Calculated properties

[HSE06 hybrid DFT] ScCrTa2O8 (space group Imm2, orthorhombic): theoretical energy band gap = 3.92 eV
[r2SCAN meta-GGA] CoNiSi4 (space group P4/mmm): modulus of elasticity in shear = 89 GPa, Young modulus = 230 GPa
[r2SCAN meta-GGA] Al39AsP40 (space group Cm, monoclinic): magnetic moment per atom = 0.00 μB/atom
[r2SCAN meta-GGA] Cu4Te2SCl (space group I-42m, tetragonal): cell volume per atom = 21.4 A^3/atom
[r2SCAN meta-GGA] Ir2HgAs2 (space group I4/mmm, tetragonal): enthalpy of formation = -0.18 eV per atom
[r2SCAN meta-GGA] ReRu2Ir (space group Cmcm, orthorhombic): Fermi velocity (RMS average) = 5.66 10⁵ m/s, unscreened plasma frequency along a = 5.91 eV, Drude plasma frequency for E ∥ b = 5.87 eV, Drude plasma frequency for E ∥ c = 4.80 eV
[r2SCAN+rVV10] TiVTe2 (space group P-3m1, trigonal): maximum local magnetic moment = 2.48 Bohr magnetons, net magnetization = 0.00 T, ferromagnetic stabilization energy relative to the lowest competing magnetic order = -64 meV per magnetic atom
[HSE06 hybrid DFT] Al5As3S3 (space group Pmc21, orthorhombic): theoretical direct band gap = 3.42 eV
[band alignment in G0W0 (on r2SCAN's bands)] CsScO2 (space group P63/mmc, hexagonal), (0001) slab: G₀W₀ ionization energy (IE) of the lowest-energy facet = 2.79 eV, depth of the G0W0 quasiparticle conduction band edge below the vacuum level = -1.68 eV
[r2SCAN+rVV10] AcCdSbSe (space group Pmmn, orthorhombic): bulk modulus K = 54 GPa
[r2SCAN+rVV10] Ba2PtTiO6 (space group Fm-3m, cubic): magnetic moment per atom = 0.00 μB/atom
[r2SCAN meta-GGA] Mn3B (space group P42/n, tetragonal) (remark: the magnetic order is undecided): magnetic moment per atom = 0.30 μB/atom